| Compound | Space group | Method | Result |
|---|---|---|---|
| orthorhombic Bi2WO6 | Pca2_1 | DFT-r2SCAN | least principal strain coefficient in a field along the polar axis -3.0 pC/N; largest coupling of a shear thickness vibration 42.8 %; largest transverse coefficient e31,f of a clamped film 2.44 C/m²; largest harvesting figure e31,f²/ε 15.0 GPa |
| Na3Sm2(BO3)3 | Ima2 | DFT-PBEsol | least principal strain coefficient in a field along the polar axis -1.9 pC/N; largest coupling of a shear thickness vibration 26.7 %; largest transverse coefficient e31,f of a clamped film 1.78 C/m²; largest harvesting figure e31,f²/ε 15.4 GPa |
| TbScTa2O8 | C2 | DFT-PBEsol | least principal strain coefficient in a field along the polar axis -1.5 pC/N; largest coupling of a shear thickness vibration 9.0 %; largest transverse coefficient e31,f of a clamped film 1.43 C/m²; largest harvesting figure e31,f²/ε 9.6 GPa |
| layered perovskite Sm2Ti2O7 | - | DFT-r2SCAN | least principal strain coefficient in a field along the polar axis -2.6 pC/N; largest coupling of a shear thickness vibration 1.5 %; largest transverse coefficient e31,f of a clamped film 0.56 C/m²; largest harvesting figure e31,f²/ε 1.1 GPa |
| Na4Mg5Se5Cl4 | Pmn2_1 | DFT-r2SCAN | least principal strain coefficient in a field along the polar axis -11.6 pC/N; largest coupling of a shear thickness vibration 18.7 %; largest transverse coefficient e31,f of a clamped film 0.60 C/m²; largest harvesting figure e31,f²/ε 5.1 GPa |
| ordered Na0.25Li0.75I | Pca2_1 | r2SCAN+rVV10 | least principal strain coefficient in a field along the polar axis -18.0 pC/N; largest coupling of a shear thickness vibration 18.6 %; largest transverse coefficient e31,f of a clamped film 0.34 C/m²; largest harvesting figure e31,f²/ε 2.4 GPa |
| LiNbO3-type MgTiO3 | - | DFT-PBEsol | least principal strain coefficient in a field along the polar axis -0.7 pC/N; largest coupling of a shear thickness vibration 27.4 %; largest transverse coefficient e31,f of a clamped film 2.37 C/m²; largest harvesting figure e31,f²/ε 21.3 GPa |
| Na3Li4Mg3Cl13 | P6_3 | DFT-r2SCAN | least principal strain coefficient in a field along the polar axis -6.5 pC/N; largest coupling of a shear thickness vibration 6.0 %; largest transverse coefficient e31,f of a clamped film 0.22 C/m²; largest harvesting figure e31,f²/ε 1.1 GPa |
| Na2GeS3 | Cmc2_1 | DFT-r2SCAN | least principal strain coefficient in a field along the polar axis -4.7 pC/N; largest coupling of a shear thickness vibration 3.6 %; largest transverse coefficient e31,f of a clamped film 0.25 C/m²; largest harvesting figure e31,f²/ε 0.8 GPa |
| NbOCl2 | C2 | r2SCAN+rVV10 | least principal strain coefficient in a field along the polar axis -10.1 pC/N; largest coupling of a shear thickness vibration 38.3 %; largest transverse coefficient e31,f of a clamped film 0.95 C/m²; largest harvesting figure e31,f²/ε 11.1 GPa |
| Cs2TeSe2 | Cmc2_1 | r2SCAN+rVV10 | least principal strain coefficient in a field along the polar axis -4.9 pC/N; largest coupling of a shear thickness vibration 7.1 %; largest transverse coefficient e31,f of a clamped film 0.23 C/m²; largest harvesting figure e31,f²/ε 0.7 GPa |
| Li2WO4·H2O | P21 | DFT-r2SCAN | least principal strain coefficient in a field along the polar axis -7.9 pC/N; largest piezoelectric shear coefficient 19.2 pC/N; largest coupling of a shear thickness vibration 9.4 % |
| Li5Nb5W3O24 | R3 | DFT-r2SCAN | least principal strain coefficient in a field along the polar axis 0.3 pC/N; largest coupling of a shear thickness vibration 56.8 %; largest transverse coefficient e31,f of a clamped film 5.04 C/m²; largest harvesting figure e31,f²/ε 55.1 GPa |
| Ca7Mg5Te4O24 | R3 | DFT-r2SCAN | least principal strain coefficient in a field along the polar axis -3.2 pC/N; largest coupling of a shear thickness vibration 11.7 %; largest transverse coefficient e31,f of a clamped film 1.03 C/m²; largest harvesting figure e31,f²/ε 6.3 GPa |
| Sr4OI3Br3 | P6_3mc | DFT-r2SCAN | least principal strain coefficient in a field along the polar axis 1.0 pC/N; largest coupling of a shear thickness vibration 2.5 %; largest transverse coefficient e31,f of a clamped film 0.17 C/m²; largest harvesting figure e31,f²/ε 0.3 GPa |
| (H3O)LiSO4 | R3 | DFT-PBEsol | least principal strain coefficient in a field along the polar axis 0.1 pC/N; largest coupling of a shear thickness vibration 2.9 %; largest transverse coefficient e31,f of a clamped film 0.16 C/m²; largest harvesting figure e31,f²/ε 0.6 GPa |
| BiMoSbO6 | Pca21 | DFT-r2SCAN | least principal strain coefficient in a field along the polar axis -18.5 pC/N; largest coupling of a shear thickness vibration 53.3 %; largest transverse coefficient e31,f of a clamped film 2.32 C/m²; largest harvesting figure e31,f²/ε 14.5 GPa |